First-principles data

Formula & Case & Theory & Remark & Normal component of the Si(OH) kinetic energy after 5.13 fs [eV] & Normal component of the Si(OH) kinetic energy after 10.38 fs [eV] & Normal component of the Si(OH) kinetic energy after 17.06 fs [eV] & Normal component of the Si(OH) kinetic energy after 24.55 fs [eV] & Normal component of the Si(OH) kinetic energy after 33.16 fs [eV] & Normal component of the Si(OH) kinetic energy after 43.54 fs [eV] \\
\hline
reconstructed OH-terminated a-SiO$_2$ surface & recoil ejection of Si(OH) from the surface, recoil: 25.65 eV to whole Si(OH), direction: outward normal, Si-O bonds to surface: 3, depth of group's Si below highest atom: 1.69 Å, cell: 1.45 nm², temperature: 0 K, one trajectory & r2SCAN molecular dynamics & a learned potential made the glass & 22.66 & 17.26 & 12.28 & 9.01 & 6.53 & 5.13 \\